DFT results

Cu2Mo2O5 [#51]; r²SCAN; volumetric mass density: 5.77 g/cm^3; energy relative to the most stable decomposition products: 71 meV atom⁻¹; cohesive energy of the solid: 5.27 eV per atom; electronic DOS g(E_F): 0.21 per eV per atom
MgMnSn [#129]; r²SCAN; volume per atom: 20.9 Å3/atom